{"compound": "1T-niobium(IV) selenide", "system": "+1.5% axial strain in the [1-100] direction", "method": "GFN1-xTB (tight binding)", "remark": "without LO-TO splitting", "highest-frequency Γ mode without LO–TO splitting [1/cm]": 271}
{"compound": "lutetium sesquiselenide", "space_group": "P-3m1, trigonal", "method": "r²SCAN", "minimum optical phonon frequency ω_min at the Γ point (imaginary modes negative) [1/cm]": 42.08, "mean electronic dielectric constant ε_∞": 5.959, "long-wavelength refractive index n_∞ averaged over polarisation directions": 2.441, "optical anisotropy Δn (n_e − n_o)": -0.470}
{"compound": "niobium gold carbide (Nb2AuC)", "space_group": "R-3m, rhombohedral", "system": "(10-10)-plane biaxial strain: +0.5%", "method": "HSE", "remark": "without LO-TO splitting", "highest-frequency Γ mode without LO–TO splitting [1/cm]": 669}
{"compound": "GaAlNP", "space_group": "P3m1, trigonal", "system": "uniaxial strain ∥ [0001]: +4.5%, transverse dimensions constant", "method": "SCAN+rVV10", "strain energy E_s [meV atom⁻¹]": 27.17, "applied uniaxial stress (σ > 0 for tension) [GPa]": 11.56}